{"formula": "La2ZnO4", "sg": "Pnma", "case": "holes", "xc": "r2SCAN+SOC", "Seebeck coefficient at 300 K and a carrier concentration of 1e+18 cm⁻³ [μV K⁻¹]": 695, "Seebeck coefficient at 300 K and a carrier concentration of 1e+19 cm⁻³ [μV K⁻¹]": 497, "Seebeck coefficient at 300 K and a carrier concentration of 1e+20 cm⁻³ [μV K⁻¹]": 302, "Seebeck coefficient at 300 K and a carrier concentration of 1e+21 cm⁻³ [μV K⁻¹]": 130}